## tetragonal CuPtW (No. 129), under biaxial strain of -1% in the (110) plane
MACE-MPA-0 (machine-learned potential) results
remark: without LO-TO splitting
highest-frequency Γ mode without LO–TO splitting: 213 cm-1

## monoclinic Tl2Fr2I3Br (No. 6)
GGA-PBEsol results
Hill shear modulus: 5.46 GPa
VRH Young's modulus: 14.50 GPa
Γ-point frequency of the computational cell's topmost phonon branch: 73.34 cm-1
enthalpy of mixing ΔH_mix from the R-3m end members FrTlBr2 and FrTlI2: 4.552 meV per atom
Poisson's ratio (Hill): 0.329
polycrystalline longitudinal sound velocity: 1.920 km/s

## tetragonal Mg4CsP3 (No. 123)
LDA results
formation energy from the elements: -0.70 eV/atom

## hexagonal AgKF2 (No. 194)
r2SCAN+D4 results
frequency of the lowest Γ-point optical mode (negative values denote imaginary frequencies): 37.13 cm-1
mean electronic dielectric constant ε∞: 2.563
n∞ (orientational average): 1.601
Δn (ne − no): -0.033

## rhombohedral Pd3CdMgSi (No. 160), +1.6% axial strain in the [1-100] direction
HSE results
volume per atom: 16.3 Å³ per atom

## SrCaPt3Zn (R3m)
rMS-RPBEl results
electronic density of states near the Fermi level (within about 0.2 eV): 0.299 states/eV per atom

## rhombohedral Mg2BaAs2O8 (No. 148)
DD-RSH-CAM+SOC results
computed VBM–CBM gap: 8.10 eV

## orthorhombic MoZrS4 (No. 59)
r2SCAN+D3(BJ) results
a-axis lattice constant: 3.339 Å
cell parameter along the b axis: 12.10 Å
lattice parameter c: 5.910 Å
D_calc: 4.388 g/cc
mean nearest-neighbor separation: 2.448 Å
shortest Mo–neighbor distance in the first coordination shell: 2.424 Å